Calculated properties

As2InPd7Te2 (space group I4/mmm) by DFT-r2SCAN => Pd 4d partial density of states at the Fermi level per eV per Pd atom 0.15, In 5s partial density of states at the Fermi level per eV per In atom 0.072, In 5p partial density of states at the Fermi level per eV per In atom 0.18, As 4s partial density of states at the Fermi level per eV per As atom 0.016, As 4p partial density of states at the Fermi level per eV per As atom 0.34, Te 5s partial density of states at the Fermi level per eV per Te atom 0.020
Ta2Ni3Rh3 (space group Pmmm) by DFT-r2SCAN => Ta 5d partial density of states at the Fermi level per eV per Ta atom 0.11, Ni 3d partial density of states at the Fermi level per eV per Ni atom 0.69, Rh 4d partial density of states at the Fermi level per eV per Rh atom 0.52
AlAu3Ba2Zn4 (space group P-4m2) by DFT-r2SCAN => Ba 5d partial density of states at the Fermi level per eV per Ba atom 0.85, Au 5d partial density of states at the Fermi level per eV per Au atom 0.063, Zn 3d partial density of states at the Fermi level per eV per Zn atom 0.007, Al 3p partial density of states at the Fermi level per eV per Al atom 0.71
Fe3Te4 (space group R-3) by DFT-r2SCAN => Fe 3d partial density of states at the Fermi level per eV per Fe atom 0.34, Te 5s partial density of states at the Fermi level per eV per Te atom 0.009, Te 5p partial density of states at the Fermi level per eV per Te atom 0.44
As4CrPd3Sr2 (space group P-4m2) by DFT-r2SCAN => Sr 4d partial density of states at the Fermi level per eV per Sr atom 0.25, Cr 3d partial density of states at the Fermi level per eV per Cr atom 1.01, Pd 4d partial density of states at the Fermi level per eV per Pd atom 0.38, As 4s partial density of states at the Fermi level per eV per As atom 0.040, As 4p partial density of states at the Fermi level per eV per As atom 0.47
InIrO4 (space group P21/c) by DFT-r2SCAN => In 5s partial density of states at the Fermi level per eV per In atom 0.011, In 5p partial density of states at the Fermi level per eV per In atom 0.014, Ir 5d partial density of states at the Fermi level per eV per Ir atom 0.46, O 2p partial density of states at the Fermi level per eV per O atom 0.11
Ir2NiSc3 (space group Cmmm) by DFT-r2SCAN => Sc 3d partial density of states at the Fermi level per eV per Sc atom 0.28, Ni 3d partial density of states at the Fermi level per eV per Ni atom 0.61, Ir 5d partial density of states at the Fermi level per eV per Ir atom 0.23
CaIn7Pt2 (space group I4/mmm) by DFT-r2SCAN => Ca 3d partial density of states at the Fermi level per eV per Ca atom 0.33, Pt 5d partial density of states at the Fermi level per eV per Pt atom 0.15, In 5s partial density of states at the Fermi level per eV per In atom 0.056, In 5p partial density of states at the Fermi level per eV per In atom 0.26
Co2MnSc2 (space group Immm) by DFT-r2SCAN => Sc 3d partial density of states at the Fermi level per eV per Sc atom 0.51, Mn 3d partial density of states at the Fermi level per eV per Mn atom 0.50, Co 3d partial density of states at the Fermi level per eV per Co atom 0.54
Hf6CuTe2 (space group P-62m) by DFT-r2SCAN => Hf 5d partial density of states at the Fermi level per eV per Hf atom 0.50, Cu 3d partial density of states at the Fermi level per eV per Cu atom 0.14, Te 5s partial density of states at the Fermi level per eV per Te atom 0.006, Te 5p partial density of states at the Fermi level per eV per Te atom 0.031
Ge2MgSm2 (space group P4/mbm) by DFT-r2SCAN => Sm 5d partial density of states at the Fermi level per eV per Sm atom 0.51, Ge 4s partial density of states at the Fermi level per eV per Ge atom 0.002, Ge 4p partial density of states at the Fermi level per eV per Ge atom 0.14
CaMg3Sn2 (space group C2/m) by DFT-r2SCAN => Ca 3d partial density of states at the Fermi level per eV per Ca atom 0.23, Sn 5s partial density of states at the Fermi level per eV per Sn atom 0.040, Sn 5p partial density of states at the Fermi level per eV per Sn atom 0.36
PdZr3S6 (space group R-3) by DFT-r2SCAN => Pd 4d partial density of states at the Fermi level per eV per Pd atom 0.36, Zr 4d partial density of states at the Fermi level per eV per Zr atom 0.14, S 3p partial density of states at the Fermi level per eV per S atom 0.064
Ga3Y2Zn5 (space group P-4m2) by DFT-r2SCAN => Y 4d partial density of states at the Fermi level per eV per Y atom 0.76, Zn 3d partial density of states at the Fermi level per eV per Zn atom 0.010, Ga 4s partial density of states at the Fermi level per eV per Ga atom 0.029, Ga 4p partial density of states at the Fermi level per eV per Ga atom 0.22
Al2Ni9Ti (space group P4/mmm) by DFT-r2SCAN => Ti 3d partial density of states at the Fermi level per eV per Ti atom 0.23, Ni 3d partial density of states at the Fermi level per eV per Ni atom 0.71, Al 3p partial density of states at the Fermi level per eV per Al atom 0.095
AlB2Hf2Ru5 (space group P4/mbm) by DFT-r2SCAN => Hf 5d partial density of states at the Fermi level per eV per Hf atom 0.37, Ru 4d partial density of states at the Fermi level per eV per Ru atom 0.80, Al 3p partial density of states at the Fermi level per eV per Al atom 0.17, B 2p partial density of states at the Fermi level per eV per B atom 0.088
Cu4YZn (space group F-43m) by DFT-r2SCAN => Y 4d partial density of states at the Fermi level per eV per Y atom 0.66, Cu 3d partial density of states at the Fermi level per eV per Cu atom 0.11, Zn 3d partial density of states at the Fermi level per eV per Zn atom 0.004
Ag3Au4In2 (space group C2/m) by DFT-r2SCAN => Ag 4d partial density of states at the Fermi level per eV per Ag atom 0.051, Au 5d partial density of states at the Fermi level per eV per Au atom 0.086, In 5s partial density of states at the Fermi level per eV per In atom 0.15, In 5p partial density of states at the Fermi level per eV per In atom 0.45
NiRuAs4 (space group P2/m) by DFT-r2SCAN => Ni 3d partial density of states at the Fermi level per eV per Ni atom 0.30, Ru 4d partial density of states at the Fermi level per eV per Ru atom 0.58, As 4s partial density of states at the Fermi level per eV per As atom 0.032, As 4p partial density of states at the Fermi level per eV per As atom 0.20
IrLa6Pd3 (space group P21/c) by DFT-r2SCAN => La 5d partial density of states at the Fermi level per eV per La atom 1.04, La 4f partial density of states at the Fermi level per eV per La atom 0.096, Ir 5d partial density of states at the Fermi level per eV per Ir atom 0.12, Pd 4d partial density of states at the Fermi level per eV per Pd atom 0.089
CuYZn3 (space group Cmcm) by DFT-r2SCAN => Y 4d partial density of states at the Fermi level per eV per Y atom 1.12, Cu 3d partial density of states at the Fermi level per eV per Cu atom 0.099, Zn 3d partial density of states at the Fermi level per eV per Zn atom 0.010
GaIn2Sr6 (space group Fmmm) by DFT-r2SCAN => Sr 4d partial density of states at the Fermi level per eV per Sr atom 0.58, In 5s partial density of states at the Fermi level per eV per In atom 0.048, In 5p partial density of states at the Fermi level per eV per In atom 0.62, Ga 4s partial density of states at the Fermi level per eV per Ga atom 0.033, Ga 4p partial density of states at the Fermi level per eV per Ga atom 0.76
AsLa4Se2Sn (space group P2/m) by r2SCAN+rVV10 => Se 4p partial density of states at the Fermi level per eV per Se atom 0.048
Cu2InPd6 (space group C2/m) by DFT-r2SCAN => Pd 4d partial density of states at the Fermi level per eV per Pd atom 0.66, Cu 3d partial density of states at the Fermi level per eV per Cu atom 0.16, In 5s partial density of states at the Fermi level per eV per In atom 0.11, In 5p partial density of states at the Fermi level per eV per In atom 0.20